Y3RuAl3Sn2 [P-62m], (10-10) surface, 12.4 Å film | DFT-r2SCAN | workfunction: 3.30 eV